crystal  space group  case  functional  remark  result
Mg2AsI3Br4  P-3  (10-12) surface  DFT-r2SCAN  -  surface energy γ 0.10 J m-2
Zr<sub>10</sub>Sn<sub>3</sub>Te<sub>3</sub>  P-62m  spin polarisation off  r2SCAN+rVV10  -  crystal density 7.62 g/cm3; cohesive energy 5.52 eV per atom; density of states at the Fermi level 0.633 per eV per atom
Rb<sub>3</sub>Au<sub>3</sub>Zn<sub>4</sub>  P2<sub>1</sub>/m  (001) face  DFT-r2SCAN  -  surface energy γ 0.30 J m-2
Co<sub>3</sub>Sn<sub>4</sub>Ge<sub>3</sub>  Im-3m  -  DFT-r2SCAN  the magnetic order is undecided  largest atomic magnetic moment 0.26 Bohr magnetons; saturation magnetisation μ_0M_s 0.00 T; abs(P(E<sub>F</sub>)) 0.00 %; lowest energy among non-FM spin configurations, referenced to FM 0.0 meV per magnetic atom